{"compound": "O-site N with added H close to the a-Al2O3/a-In3GaZn2O8 interface", "system": "in the amorphous In3GaZn2O8, 2.4 Å away from interface 1", "method": "HISS", "remark": "one site in one model; a metastable level in HSE06; the glass itself may hold the carrier; the passivant doesn't stay bonded at the defect; includes a wider rearrangement of the stack; the same calculation in HSE06 missed its lab check", "E_t − E_v (+2/+1), a-In3GaZn2O8 [eV]": 2.55}
{"compound": "N on O's site with added H near the interface of amorphous HfO2 on amorphous In3GaZn2O8", "system": "0.5 Å into the amorphous In3GaZn2O8 from interface 1", "method": "HISS", "remark": "one site in one model; a metastable level in HSE06; the glass itself may hold the carrier; the passivant doesn't stay bonded at the defect; a nearby site is lower; a lower state of another sort isn't counted; includes a wider rearrangement of the stack; the same calculation in HSE06 missed its lab check", "E_t − E_v (+4/+3), a-In3GaZn2O8 [eV]": 2.38}